First-principles data

FePt2Zn in I4/mmm, No. 139 / r²SCAN / magnetic moment 0.99 μB/atom